{"compound": "amorphous In2O3", "system": "In atom (bonded to 5 O; to 6 O without the defect; 2.74 Å from the defect) at interstitial H (charge +1; as a hydroxyl; nearest metals In at 2.5 Å, In at 2.6 Å, In at 2.7 Å, In at 2.7 Å and In at 2.7 Å)", "method": "HSE06 on r2SCAN geometries", "remark": "such values missed their lab check, which had only other elements; a learned potential made the glass", "¹¹⁵In C_Q [MHz]": 390}
{"compound": "amorphous indium gallium oxide with an atomic In:Ga ratio of 3:1", "system": "In atom (bonded to 6 O; 3.89 Å from the defect) at an O vacancy holding one H (charge -1; as H on metal; the missing O was bonded to 2 In and 2 Ga; nearest metals Ga at 2.0 Å, In at 2.2 Å, In at 2.4 Å, Ga at 2.5 Å and Ga at 3.3 Å)", "method": "r2SCAN", "remark": "such values missed their lab check, which had only other elements; a learned potential made the glass; it may ionize in a larger cell; metals trap two of the electrons, and in HSE06 such forms are almost never as stable as charge +1; includes a lasting rearrangement of the glass", "¹¹⁵In C_Q [MHz]": 132, "asymmetry parameter η of the electric field gradient tensor": 0.51}
{"compound": "amorphous InGaZnO4", "system": "In atom (bonded to 5 O; 3.97 Å from the defect) at an O vacancy holding one H (charge -1; as H on metal; the missing O was bonded to 1 In, 1 Ga and 1 Zn; nearest metals In at 1.9 Å, Ga at 2.1 Å, Zn at 2.1 Å, Ga at 2.8 Å and Ga at 3.2 Å)", "method": "LAK on r2SCAN geometries", "remark": "such values missed their lab check, which had only other elements; a learned potential made the glass; it may ionize in a larger cell; metals trap two of the electrons, and in HSE06 such forms are almost never as stable as charge +1", "¹¹⁵In C_Q [MHz]": 267}
{"compound": "amorphous oxide with a metal composition of In:Ga:Zn = 3:2:1", "system": "In atom (with a share of the trapped electrons; neighbours O at 2.21, 2.24, 2.27, 2.37, 2.39 and 2.41 Å; nearest metal In at 2.86 Å; 3.55 Å from the defect) at an O vacancy holding one H (charge -1; as H on metal; the missing O was bonded to 2 In and 1 Zn; nearest metals In at 2.0 Å, Zn at 2.3 Å, In at 2.5 Å, Ga at 2.8 Å and Ga at 3.4 Å)", "method": "HSE06 on r2SCAN geometries", "remark": "such values missed their lab check, which had only other elements; a learned potential made the glass; it may ionize in a larger cell; metals trap two of the electrons, and in HSE06 such forms are almost never as stable as charge +1; the sign means little, as η is near 1", "¹¹⁵In C_Q [MHz]": 155, "asymmetry parameter η of the electric field gradient tensor": 0.93}
{"compound": "amorphous indium zinc oxide with an atomic In:Zn ratio of 5:1", "system": "In atom (bonded to 6 O; 2.61 Å from the defect) at interstitial H (charge +1; as a hydroxyl; nearest metals In at 2.4 Å, Zn at 2.5 Å, In at 2.6 Å, Zn at 2.9 Å and In at 3.2 Å)", "method": "HSE06 on r2SCAN geometries", "remark": "such values missed their lab check, which had only other elements; a learned potential made the glass", "¹¹⁵In C_Q [MHz]": 121}
{"compound": "amorphous indium zinc oxide with an atomic In:Zn ratio of 1:1", "system": "In atom (bonded to 6 O; 3.89 Å from the defect) at an O vacancy (charge 0; the missing O was bonded to 1 In and 3 Zn; nearest metals In at 1.7 Å, Zn at 1.7 Å, Zn at 1.7 Å, Zn at 2.6 Å and Zn at 3.3 Å)", "method": "r2SCAN", "remark": "such values missed their lab check, which had only other elements; a learned potential made the glass", "¹¹⁵In C_Q [MHz]": -164, "asymmetry parameter η of the electric field gradient tensor": 0.82}
{"compound": "amorphous indium gallium oxide with an atomic In:Ga ratio of 1:1", "system": "In atom (bonded to 6 O; 2.72 Å from the defect) at interstitial H (charge +1; as a hydroxyl; nearest metals Ga at 2.5 Å, Ga at 2.6 Å, In at 2.7 Å, In at 3.0 Å and In at 3.0 Å)", "method": "r2SCAN", "remark": "such values missed their lab check, which had only other elements; a learned potential made the glass", "¹¹⁵In C_Q [MHz]": -105, "asymmetry parameter η of the electric field gradient tensor": 0.78}
{"compound": "amorphous oxide with a metal composition of In:Ga:Zn = 4:1:1", "system": "In atom (bonded to 5 O; 2.76 Å from the defect) at interstitial H (charge +1; as a hydroxyl; nearest metals In at 2.3 Å, In at 2.6 Å, Zn at 2.6 Å, In at 2.6 Å and In at 2.8 Å)", "method": "HSE06 on r2SCAN geometries", "remark": "such values missed their lab check, which had only other elements; a learned potential made the glass", "¹¹⁵In C_Q [MHz]": -171}
{"compound": "amorphous oxide with a metal composition of In:Ga:Zn = 3:1:2", "system": "In atom (with a share of the trapped electrons; neighbours O at 2.08, 2.16, 2.17 and 2.57 Å; nearest metal Zn at 3.14 Å; 3.02 Å from the defect) at interstitial H (charge -1; as a hydroxyl; nearest metals Zn at 2.5 Å, Ga at 2.9 Å, In at 2.9 Å, Ga at 2.9 Å and In at 3.0 Å)", "method": "HSE06 on r2SCAN geometries", "remark": "such values missed their lab check, which had only other elements; a learned potential made the glass; it may ionize in a larger cell; metals trap two of the electrons, and in HSE06 such forms are almost never as stable as charge +1", "¹¹⁵In C_Q [MHz]": -214, "asymmetry parameter η of the electric field gradient tensor": 0.45}
{"compound": "amorphous oxide with a metal composition of In:Ga:Zn = 5:1:3", "system": "In atom (bonded to 5 O; 3.34 Å from the defect) at an O vacancy (charge +2; the missing O was bonded to 3 In and 1 Zn; nearest metals Zn at 2.1 Å, In at 2.5 Å, In at 2.8 Å, In at 2.9 Å and Zn at 3.2 Å)", "method": "LAK on r2SCAN geometries", "remark": "such values missed their lab check, which had only other elements; a learned potential made the glass; includes a lasting rearrangement of the glass", "¹¹⁵In C_Q [MHz]": 55}
{"compound": "amorphous oxide with a metal composition of In:Ga:Zn = 10:1:1", "system": "In atom (bonded to 5 O; 3.93 Å from the defect) at interstitial H (charge -1; as a hydroxyl; nearest metals Zn at 2.5 Å, In at 2.6 Å, In at 2.6 Å, In at 3.0 Å and In at 3.3 Å)", "method": "r2SCAN", "remark": "such values missed their lab check, which had only other elements; a learned potential made the glass; it may ionize in a larger cell; metals trap two of the electrons, and in HSE06 such forms are almost never as stable as charge +1", "¹¹⁵In C_Q [MHz]": 138, "asymmetry parameter η of the electric field gradient tensor": 0.60}
{"compound": "amorphous indium zinc oxide with an atomic In:Zn ratio of 2:1", "system": "In atom (bonded to 6 O at 2.09 to 2.33 Å), defect-free quenched configuration #2", "method": "r2SCAN with semicore states", "remark": "such values missed their lab check, which had only other elements; a learned potential made the glass", "¹¹⁵In C_Q [MHz]": -139}